Computed values

one-shot HSE06 on r²SCAN+rVV10 orbitals and geometries gives a free-standing (010) film of 6 cation layers cut from antipolar orthorhombic (Pbca) Hf0.5Zr0.5O2 (indexed on a 10.0 × 5.2 × 5.1 Å cell, Hf and Zr in alternate planes, in-plane lattice relaxed, with areas as cut, bare) (remark: this method missed its lab check; the k-mesh can miss a band edge) an ionisation potential from the bulk valence band maximum at the higher-vacuum-level face of 9.87 eV and an IP (bulk VBM, lower-vacuum-level side) of 9.03 eV.

HSE06 on r²SCAN+rVV10 geometries predicts that a free-standing (010) film of 6 cation layers cut from polar orthorhombic (Pca21) ZrO2 (polar axis c, with 1 × (3 O replaced by 2 N) on each face per 27 Å² cell) (remark: not checked against measurements; the k-mesh can miss a band edge) has a mean IE of the two faces of 5.74 eV, an electron affinity referenced to the mean vacuum level of the two surfaces of 2.31 eV and a calculated E_gap (counting any surface states) of 3.43 eV.